Computed values

LDA predicts that the (11-20) surface of ZnInAsTe in R3m (6.4 Å film) has an ionization energy of 5.22 eV. HSE06@PBE gives a two-dimensional crystal of rhombohedral CdCl2 in R-3m (2-layer stack) an ionization energy of 8.91 eV. HSEsol gives a Zr_Hf center (next to 6 S) in a sheet of SnHf2S5Se (sublattice concentration 1/6) an ionization energy of 6.91 eV. BLYP predicts that rhombohedral SnPb3MgS5(11-20) in R3m (6.1 Å thick) has an ionization energy of 4.13 eV. LDA predicts that a two-dimensional crystal of Zr3S2Se4 has an ionization energy of 6.00 eV. HSE06 gives rhombohedral CaKBr3(10-11) in R-3 (12.5 Å thick) an ionization energy of 6.98 eV. r2SCAN+D3(BJ) gives a sheet of Ga2TeSe in C2/m (2 layers) an ionization energy of 5.38 eV. HSE06 gives rhombohedral YLaGeSe(11-20) in R3m (8.4 Å thick) an ionization energy of 3.57 eV. LDA predicts that a sheet of GeSb2SeTe3 in Pm (1 layer) (remark: doubtful) has an ionization energy of 5.52 eV. HSE06 gives monoclinic SnLa2BaO6(001) in P21/c (17.4 Å thick) an ionization energy of 4.65 eV. OFR2 gives monoclinic HfIn2Cl2Br4(001) in C2/m (17.9 Å thick) an ionization energy of 6.45 eV. HSEsol predicts that rhombohedral Zn2HgMgS4(11-20) in R3m (9.8 Å thick) has an ionization energy of 6.36 eV. HSE06+D3 gives a two-dimensional crystal of monoclinic LuSbI6 in C2 (1L nanosheet) an ionization energy of 6.72 eV. PBEsol gives the (010) surface of GaAl2As3 in Cmc21 (10.4 Å film) an ionization energy of 5.23 eV. r2SCAN gives monoclinic SnCdAsSb(010) in Cc (17.9 Å thick) an ionization energy of 4.94 eV. r2SCAN gives rhombohedral Ga3InN2As2(11-20) in R3m (3.6 Å thick) an ionization energy of 5.61 eV.